DFT results

| formula | space group | case | functional | result |
|---|---|---|---|---|
| monoclinic indium aluminum selenide (InAlSe3) | C2/m | under 6 GPa | mTASK | theoretical lowest direct band-gap energy E_dir 1.586 eV |
| rhombohedral sodium platinum iodide (Na2PtI6) | R-3 | +1.5% uniaxial strain parallel to [11-20] | HSE06+D3(BJ) | theoretical lowest direct band-gap energy E_dir 1.995 eV; elastic strain energy 0.503 meV/atom; stress along the uniaxial loading direction (positive for tension) 0.326 GPa |
| rhombohedral lutetium indium selenide (LuInSe2) | R3m | (0001) in-plane biaxial strain of -0.5% | HSE06 | theoretical lowest direct band-gap energy E_dir 2.260 eV; elastic strain energy 0.347 meV/atom; mean in-plane stress (negative in compression) -0.402 GPa |
| rhombohedral B2PSb | R3m | (0001) in-plane biaxial strain of +1.5% | AK13 | theoretical lowest direct band-gap energy E_dir 1.429 eV |
| rhombohedral boron monoselenide (BSe) | R-3m | (0001) in-plane biaxial strain of +1.6% | HSE06+D3(BJ) | theoretical lowest direct band-gap energy E_dir 3.685 eV; elastic strain energy 7.005 meV/atom; mean in-plane stress (negative in compression) 4.561 GPa |
| tetragonal CHN | I4mm | under 3 GPa | DD-RSH-CAM | theoretical lowest direct band-gap energy E_dir 10.48 eV |
| rhombohedral sodium tantalum bismuth oxide (Na2TaBiO6) | R3 | (10-10) in-plane biaxial strain of -1.6% | DD-r2SCANH | theoretical lowest direct band-gap energy E_dir 3.743 eV |
| rhombohedral Ga3AlBP5 | R3m | - | TM | theoretical lowest direct band-gap energy E_dir 0.876 eV |